[r2SCAN+rVV10] Pt(MeCp)Me3 adsorbed on bare Si0.5Ge0.5(100), with buckled dimers (p(2×2)), molecularly adsorbed at 0.82 per nm² (remark: partly dissociated, with a bond stretched by over 18%; one random arrangement of the alloy; at best metastable, as a reacted form is lower in r2SCAN+rVV10): molecular deformation energy on adsorption = 2.48 eV, interaction energy between the distorted adsorbate and distorted surface = -5.06 eV